HSE run on Ga5Al3As8 (R3m) finished: formation enthalpy = -0.5 eV atom⁻¹
GGA-PBEsol run on RbLiSe (P-6m2) finished: formation enthalpy = -1.1 eV atom⁻¹
r2SCAN-L run on orthorhombic MgCuAl (Imma, orthorhombic) finished: formation enthalpy = -0.2 eV atom⁻¹
rMS-RPBEl run on tetragonal YScPt (P4/nmm, tetragonal) finished: formation enthalpy = -0.9 eV atom⁻¹
GGA-PBEsol run on tetragonal MgIn2SnAs4 (I-42m, tetragonal) finished: formation enthalpy = -0.2 eV atom⁻¹
r²SCAN run on Ca2EuLa3Zn3In3 (Imm2) finished: formation enthalpy = -0.5 eV atom⁻¹
r2SCAN+SOC run on hexagonal BaAuSi (P6_3/mmc, hexagonal) finished: formation enthalpy = -0.7 eV atom⁻¹
RPA@PBEsol run on tetragonal WRu2Ni (I4/mmm, tetragonal) (remark: doubtful: it includes the strain energy of another functional's geometry) finished: formation enthalpy = 0.1 eV atom⁻¹
LDA run on orthorhombic W2CuRuIr2Rh2 (C222, orthorhombic) (remark: doubtful: it includes the strain energy of another functional's geometry) finished: formation enthalpy = -0.2 eV atom⁻¹
MACE-MPA-0 (machine-learned potential) run on orthorhombic CoNiCuAl3 (Amm2, orthorhombic) finished: formation enthalpy = -0.3 eV atom⁻¹
GGA-PBEsol run on B19 nitinol (remark: doubtful: it relaxed to a cell whose proportions differ from the given one's by over 8%) finished: formation enthalpy = -0.4 eV atom⁻¹ [experiment: TiNi (phase not stated): formation enthalpy = -66.53 kJ/mol (298 K)]
r²SCAN run on Ba4Y3BiO10 (P1) finished: formation enthalpy = -2.9 eV atom⁻¹
optB86b-vdW run on orthorhombic HfZrC (Pmn2_1, orthorhombic) finished: formation enthalpy = -0.7 eV atom⁻¹
r2SCAN+rVV10 run on trigonal SnAs4Se7 (P-3m1, trigonal) finished: formation enthalpy = -0.1 eV atom⁻¹
rVV10 run on monoclinic Au2N2C2SO (Pm, monoclinic) finished: formation enthalpy = 0.1 eV atom⁻¹
optPBE-vdW run on hexagonal YTeH (P6_3/mmc, hexagonal) finished: formation enthalpy = -1.2 eV atom⁻¹